Q: What does PBEsol give for Pd2Ni (C2/m, monoclinic)?
A: The lattice constant a is 10.20 Å, the b is 2.710 Å and the c-axis length is 6.052 Å.

Q: What does r2SCAN give for Ta replacing Nb (Ta_Nb) in Mg3Nb6O11 (P-3m1, trigonal) (1 in every 12 substituted)?
A: The lattice constant a is 6.050 Å, the c-axis length is 7.466 Å, the average bond length at the dopant site (5 nearest neighbors) is 2.113 Å and the relative change in volume per atom is -0.015 %.

Task: estimate the r2SCAN result for Sn substituting for In in a sheet of In2Po5 (1 in 10).
Answer: lattice constant a 4.490 Å, b 17.19 Å, z_max − z_min of the atomic positions 4.400 Å, average bond length at the dopant site (4 nearest neighbors) 3.040 Å and areal strain based on area per atom -0.400 %

Q: What does r2SCAN give for a sheet of GeS?
A: The lattice constant a is 3.456 Å and the z_max − z_min of the atomic positions is 1.339 Å.